Computed values

Formula, Case, Method, Shortest bond length Ga-As [Å], Longest bond length Ga-As [Å], Bond length Ga-C (to the adsorbate) [Å]
clean GaAs(110), "surface Ga atom (bonded to 3 As, and to C of the adsorbate; 0.3 Å below the adsorbate-free surface's top heavy atom) beside intact adsorbed hexafluorobutadiene, adsorbate coverage of 0.74 per nm²", r2SCAN+rVV10, 2.43, 2.49, 2.05